DFT results

1. orthorhombic LiNiIrO$_{4}$ [Imma]: r2SCAN+U average volume per atom 10.8 Å³/atom
2. Fe3Al2Ge [P63/mmc]: r2SCAN ρλ product along the least favorable axis 33.8 ×10⁻¹⁶ Ω m²
3. TlPbPrBr6 [P-31c]: r2SCAN+rVV10 electron effective mass 2.90 m_0
4. tetragonal La$_{2}$Rh$_{4}$SnP$_{3}$ [P$\bar{4}$m2]: r2SCAN La 5d partial density of states at the Fermi level per eV per La atom 0.70, La 4f partial density of states at the Fermi level per eV per La atom 0.11, Rh 4d partial density of states at the Fermi level per eV per Rh atom 0.77, Sn 5s partial density of states at the Fermi level per eV per Sn atom 0.12, Sn 5p partial density of states at the Fermi level per eV per Sn atom 0.36, P 3p partial density of states at the Fermi level per eV per P atom 0.43
5. tetragonal Tl$_{2}$AuCl$_{4}$ [P4/mmm]: r2SCAN+rVV10 total magnetic moment per atom 0.00 Bohr magnetons per atom
6. Na4SeS [P4/mmm]: r2SCAN electron effective mass 0.30 m_0
7. Hf2Pd2AlBi [I-42d, no. 122]: r2SCAN electron effective mass 0.53 m_0
8. orthorhombic TlSrBr$_{2}$Cl [Cmcm]: HSE06 calculated energy band gap 4.57 eV
9. tetragonal KRh$_{2}$SbAs [I4mm]: r2SCAN Rh–As nearest-neighbor distance 2.41 Å, Rh–Sb nearest-neighbor distance 2.60 Å, K–As nearest-neighbor distance 3.46 Å
10. monoclinic La$_{2}$O(CN$_{2}$)$_{2}$ [C2/c]: r2SCAN C–N nearest-neighbor distance 1.23 Å, La–O nearest-neighbor distance 2.41 Å
11. cubic Ba$_{2}$MnUO$_{6}$ [Fm$\bar{3}$m]: r2SCAN+U E$_{VBM}$ − E$_{VBM}$(opposite spin) 1.60 eV, energy of the other spin channel's band edge above the conduction band minimum 0.21 eV
12. orthorhombic Ag$_{2}$Au$_{7}$Ge$_{2}$ [Immm]: r2SCAN calculated band gap with SOC 0.00 eV
13. monoclinic Cu$_{2}$UO$_{2}$(PO$_{4}$)$_{2}$ [C2/m]: r2SCAN effective mass of electrons along the crystallographic b axis 3.6 m_0, electron effective mass m$_{e}$* at 2° from c 13 m_0
14. triclinic (C$_{12}$H$_{14}$N$_{2}$)Br$_{2}$ [P$\bar{1}$]: r2SCAN+rVV10 electron density-of-states effective mass 4.9 m_0, conduction band effective density of states N$_{c}$ at 300 K 2.7e+20 per cm³, ΔE to next CB 0.25 eV, hole eff. mass 5.9 m_0, hole density-of-states effective mass 13 m_0, effective density of states at the valence band edge at 300 K 1.1e+21 per cm³
15. In6GaSn2 [C2/m]: r2SCAN mean Bader atomic volume of indium 26.0 Å^3, mean Bader atomic volume of gallium 21.8 Å^3, mean Bader atomic volume of tin 28.1 Å^3
16. tetragonal La$_{2}$Ni$_{4}$RhGe$_{3}$ [P$\bar{4}$m2]: r2SCAN ε$_{1}$ at 633 nm -4.8, imaginary part of the dielectric constant at a wavelength of 633 nm 16
17. tetragonal Pd$_{5}$Cu$_{2}$In [I4/mmm]: r2SCAN mean imaginary dielectric constant ε₂ due to interband transitions at wavelengths of 800 to 2500 nm 50
18. monoclinic C$_{8}$H$_{7}$FO$_{3}$ [C2]: r2SCAN+rVV10 electron density-of-states effective mass 1.7 m_0, conduction band effective density of states N$_{c}$ at 300 K 5.4e+19 per cm³, ΔE to next CB 0.23 eV, hole eff. mass 3.2 m_0, hole density-of-states effective mass 5.4 m_0, effective density of states at the valence band edge at 300 K 3.2e+20 per cm³
19. tetragonal Ba$_{2}$Cu$_{3}$CmO$_{6}$ [P4/mmm]: r2SCAN absolute local spin moment on curium including SOC 6.29 Bohr magnetons
20. monoclinic Ta$_{4}$Nb$_{2}$C$_{5}$ [C2/m]: r2SCAN interband part of Im ε(ω) at a photon energy of 0.5 eV 77, interband part of Im ε(ω) at a photon energy of 0.75 eV 49, interband part of Im ε(ω) at a photon energy of 1 eV 38, interband part of Im ε(ω) at a photon energy of 1.25 eV 38, interband part of Im ε(ω) at a photon energy of 1.5 eV 35, interband part of Im ε(ω) at a photon energy of 2 eV 26
21. tetragonal Ti$_{5}$NbCo$_{4}$ [P4/mmm]: r2SCAN ħω_p 3.64 eV, r.m.s. Fermi speed 3.39 ×10⁵ m/s, ρ$_{0λ}$ product 13.6 ×10⁻¹⁶ Ω m², minimum plasma energy ħω_p 2.79 eV, ω$_{p}$,max 4.00 eV, ρλ product along the best axis 11.4 ×10⁻¹⁶ Ω m²
22. orthorhombic La$_{2}$NiRhZn$_{4}$ [Amm2]: r2SCAN C11 99.8 GPa, C12 95.3 GPa, C13 51.8 GPa, C22 120 GPa, C23 54.9 GPa, C33 110 GPa
23. hexagonal ScZrSnC [P6$_{3}$mc]: r2SCAN interband part of Im ε(ω) at a photon energy of 3 eV 12, interband part of Im ε(ω) at a photon energy of 5 eV 8.6
24. triclinic C$_{9}$H$_{8}$BrN$_{3}$O [P$\bar{1}$]: r2SCAN+rVV10 mean Bader atomic volume of carbon 9.5 Å^3, mean Bader atomic volume of hydrogen 5.9 Å^3, mean Bader atomic volume of oxygen 17.0 Å^3, mean Bader atomic volume of nitrogen 14.5 Å^3, mean Bader atomic volume of bromine 33.9 Å^3